Computed values

According to r2SCAN, Au substituting for Cu (site 2 of 2) in MgCu2Zn10 (P-1) (1 in 4) has a ⟨d⟩ from the doped site to its 10 NNs of 2.656 angstrom and a volume change per atom of 2.403 %.